First-principles data

Cu3Si (Pm-3m), (111) surface, 10.4 Å film; WC (remark: doubtful: it includes the strain energy of another functional's geometry); γ<sub>surf</sub>: 1.56 J/m^2
Ta<sub>2</sub>Nb<sub>7</sub> (C2/m, no. 12), (010) face, slab thickness = 9.3 Å; HSE06 hybrid DFT (remark: doubtful: it includes the strain energy of another functional's geometry); γ<sub>surf</sub>: 2.33 J/m^2
Na<sub>3</sub>CoO<sub>2</sub> (P4<sub>2</sub>/mnm, no. 136), (100) face, slab thickness = 13.9 Å; HSE06 hybrid DFT; γ<sub>surf</sub>: 0.50 J/m^2
Ag<sub>2</sub>AlBSe<sub>4</sub> (I-4, no. 82), (100) face, slab thickness = 5.8 Å; MACE-MPA-0 (machine-learned potential); γ<sub>surf</sub>: 0.42 J/m^2
Ti3Fe2Pd (P4/mmm), (110) surface, 8.1 Å film; HSE06 hybrid DFT (remark: doubtful: it includes the strain energy of another functional's geometry); γ<sub>surf</sub>: 2.50 J/m^2
HfVAu<sub>4</sub> (P4/mmm, no. 123), (110) face, slab thickness = 4.9 Å; PET-OMat-S (machine-learned potential); γ<sub>surf</sub>: 1.06 J/m^2
BaMg<sub>2</sub>AuAg (I4mm, no. 107), (100) face, slab thickness = 8.9 Å; mBEEF (remark: doubtful: it includes the strain energy of another functional's geometry); γ<sub>surf</sub>: 0.69 J/m^2
SrZnO<sub>2</sub> (Pna2<sub>1</sub>, no. 33), (010) face, slab thickness = 10.8 Å; DFT (PBEsol); γ<sub>surf</sub>: 0.69 J/m^2
Cd<sub>3</sub>Zn<sub>2</sub>S<sub>2</sub>Te<sub>3</sub> (Imm2, no. 44), (100) face, slab thickness = 4.3 Å; DFT-LDA (remark: doubtful: it includes the strain energy of another functional's geometry); γ<sub>surf</sub>: 0.35 J/m^2
AgCu<sub>5</sub>Zn<sub>4</sub> (P4/mmm, no. 123), (101) face, slab thickness = 11.4 Å; HSE12s (remark: doubtful: it includes the strain energy of another functional's geometry); γ<sub>surf</sub>: 1.28 J/m^2
CoPdP (P4/nmm, no. 129), (100) face, slab thickness = 8.9 Å; r²SCAN+rVV10; γ<sub>surf</sub>: 2.09 J/m^2
MoPt2Cu (P4/mmm), (110) surface, 3.9 Å film; r²SCAN+SOC (remark: doubtful: it includes the strain energy of another functional's geometry); γ<sub>surf</sub>: 2.35 J/m^2
Ta<sub>3</sub>Pd (Cmmm, no. 65), (100) face, slab thickness = 5.2 Å; PET-OMat-S (machine-learned potential); γ<sub>surf</sub>: 2.44 J/m^2
Ti4Nb3 (I4/mmm), (110) surface, 4.6 Å film; MACE-MPA-0 (machine-learned potential); γ<sub>surf</sub>: 1.80 J/m^2
TaB<sub>2</sub> (I4<sub>1</sub>/amd, no. 141), (100) face, slab thickness = 9.5 Å; HISS (remark: doubtful: it includes the strain energy of another functional's geometry); γ<sub>surf</sub>: 2.71 J/m^2
Pd<sub>3</sub>Ag (P6<sub>3</sub>/mmc, no. 194), (0001) face, slab thickness = 9.1 Å; SOGGA; γ<sub>surf</sub>: 1.54 J/m^2
LaPtRhGe2 (P4/nmm), (100) surface, 6.4 Å film; BEEF-vdW (remark: doubtful: it includes the strain energy of another functional's geometry); γ<sub>surf</sub>: 1.22 J/m^2
SrInP (P4/nmm, no. 129), (110) face, slab thickness = 9.1 Å; PET-OMat-S (machine-learned potential); γ<sub>surf</sub>: 0.33 J/m^2
Hf<sub>2</sub>MoSi<sub>2</sub> (P4/mbm, no. 127), (100) face, slab thickness = 9.9 Å; PET-OMAD-S (machine-learned potential); γ<sub>surf</sub>: 2.56 J/m^2
YbPd<sub>2</sub>Si (Pnma, no. 62), (010) face, slab thickness = 6.9 Å; DFT (PBEsol); γ<sub>surf</sub>: 1.68 J/m^2
Ga5As2Sb3 (I-4m2), (100) surface, 8.4 Å film; r2SCAN meta-GGA; γ<sub>surf</sub>: 0.58 J/m^2
HgGaSbTe (R3m), (11-20) surface, 6.6 Å film; PET-OMAD-S (machine-learned potential); γ<sub>surf</sub>: 0.31 J/m^2
K<sub>2</sub>NaZnF<sub>6</sub> (Fm-3m, no. 225), (110) face, slab thickness = 8.8 Å; r2SCAN meta-GGA; γ<sub>surf</sub>: 0.49 J/m^2
MgYAu2 (P63/mmc), (10-10) surface, 12.0 Å film; PET-MAD-S 1.6 (machine-learned potential); γ<sub>surf</sub>: 1.43 J/m^2